Calculated properties

r²SCAN+rVV10 predicts that C13H8Br3NO (P-1) has a minimum H–O interatomic distance of 1.02 Å, a minimum C–H interatomic distance of 1.08 Å, a minimum C–N interatomic distance of 1.29 Å, a minimum C–O interatomic distance of 1.33 Å, a smallest carbon–carbon separation d_min of 1.38 Å and a minimum C–Br interatomic distance of 1.89 Å.
r2SCAN predicts that VW8 (I4/mmm) has an unscreened Drude ħω_p of 6.85 eV, a lowest bulk plasmon energy of 10.44 eV, a plasmonic FOM (−Re ε/Im ε) at 633 nm of 0.01, a solar energy absorption of an opaque layer of 38 %, a T_lum (film thickness 10 nm) of 19 % and a hyperbolic bandwidth of 0.00 eV.
r2SCAN predicts that Ca4AuInN2 (Amm2) has a number of electrons in occupied 2p states per N atom of 4.8 and a centroid of the occupied N 2p PDOS (EF = 0) of -1.59 eV.
r2SCAN predicts that Mg8Sn (I4/mmm) has a Vzz(Sn) of -5.09 ×10²¹ V/m² and a Sn-site field-gradient asymmetry parameter of 0.00.
r²SCAN+rVV10 predicts that Na2MnGe2Se6 (I4/mcm) has a maximum spin moment within an atomic sphere of 4.29 μ_B.
r2SCAN predicts that CaAgAl3 (I4mm) has a DOS at the Fermi level of 0.38 per eV per atom.
r2SCAN gives YCu2Sn (P63/mmc) an incompressibility of 94 GPa.
HSE06 predicts that CoZrBr6 (C2/c) has a maximum magnitude of the atomic-sphere moment μ(Co) of 2.68 μ_B.
r2SCAN predicts that Sc6Fe2Si (Immm) has a partial DOS of Sc 3d states at EF per eV and Sc atom of 0.68, a partial DOS of Fe 3d states at EF per eV and Fe atom of 0.61 and a partial DOS of Si 3p states at EF per eV and Si atom of 0.087.
r2SCAN predicts that ZrCrRuAl (F-43m) has an average Zr Bader charge of 1.34 e, an average Cr Bader charge of -0.01 e, an average Ru Bader charge of -2.30 e and an average Al Bader charge of 0.97 e.
r2SCAN predicts that Sc2PtCu2 (Immm) has a partial DOS of Sc 3d states at EF per eV and Sc atom of 0.73, a partial DOS of Pt 5d states at EF per eV and Pt atom of 0.13 and a partial DOS of Cu 3d states at EF per eV and Cu atom of 0.065.
r2SCAN predicts that HfZrCSb (P63mc) has an average Bader volume per Hf atom of 13.4 Å³, an average Bader volume per Zr atom of 13.8 Å³, an average Bader volume per C atom of 15.2 Å³ and an average Bader volume per Sb atom of 28.3 Å³.
r²SCAN+rVV10 gives UV2Se6 (C2/m) a volume per atom of 24.4 Å³ per atom.
r2SCAN predicts that CaCu2O3 (Pmmn) has an elastic modulus c44 of 20.6 GPa, an elastic modulus c55 of 23.4 GPa and an elastic modulus c66 of 85.9 GPa.
r²SCAN shifted to the HSE06 gap predicts that Sr2PdUO6 (C2/m) has a refractive index extrapolated to infinite wavelength of 2.13, an ε∞ of 4.53, a n at 589 nm of 2.21, a long-wavelength birefringence of 0.129, a 589 nm birefringence of 0.170 and an Abbe number Vd of 16.
r²SCAN+rVV10 gives Ba2PtGa (R3m) an average Ba Bader charge of 0.85 e, an average Pt Bader charge of -1.54 e and an average Ga Bader charge of -0.17 e.